monoclinic MgZn3Cd2S2Se4 (Cm, monoclinic)
functional: HSE06
ΔH_mix relative to MgZn5S2Se4 (Cm) and MgCd5S2Se4 (Cm): 10.10 meV/atom